First-principles data

When the (112̄0) surface of rhombohedral Sr₂YSbO₆ in R3̄ (film thickness 5.9 Å) is calculated with r2SCAN, the surface formation energy is 1.25 J/m2.
When trigonal Li₁₄Mn₂O₉ in P3̄ is calculated with r2SCAN, the lattice parameter a is 5.794 Å, the c-axis lattice parameter is 7.980 Å, the crystallographic density Dx is 2.513 g/cm^3, the ⟨dNN⟩ is 1.894 Å and the average nearest-neighbor distance around Mn (CN = 4) is 1.998 Å.
When the (001) surface of orthorhombic BaIn in Cmcm (film thickness 11.0 Å) is calculated with LDA (remark: doubtful: it includes the strain energy of another functional's geometry), the surface formation energy is 0.68 J/m2.
We ran LDA on an isolated sheet of monoclinic aurous iodide (AuI) in C2/m (1 monolayer) and found that its calculated min. direct gap is 2.108 eV.
When monoclinic Pb₂MgCdSn₂Se₆ in C2 is calculated with HSE06, the average volume per atom is 26.3 Å3/atom.
When the (112̄0) surface of rhombohedral PbSnPo₂ in R3̄m (film thickness 9.2 Å) is calculated with MS2, the EA is 4.07 eV.
When corundum-type divanadium trioxide is calculated with vdW-DF-cx, the net spin moment is 0.48 μ_B/atom.
When the (110) surface of tetragonal Ti₄Nb₄Rh in I4/mmm (film thickness 13.6 Å) is calculated with r2SCAN, the E_vac − EF is 4.76 eV.
When the (101̄0) surface of hexagonal Ti₃Ni₃GeSi₂ in P6̄2m (film thickness 10.5 Å) is calculated with HSEsol, the calculated band gap is 0.00 eV.
We ran PBEsol+DMFT on Lu substituting for La (Lu_{La}) in hexagonal LaCo₂ in P6/mmm (1 of 8 replaced) and found that its largest screened d-shell local moment in the paramagnetic phase is 0.518 μB and its maximum instantaneous local moment of a d shell is 1.514 μB.
When CsRbInBiI6 in F-43m is calculated with r2SCAN, the hole effective mass (harmonic mean over directions) is 0.045 m_e.
We ran PBEsol on the (110) surface of V3W3N4 in P4mm (4.1 Å film) and found that its mean density of states in a window of roughly ±0.2 eV centred on EF is 0.707 states/eV per atom.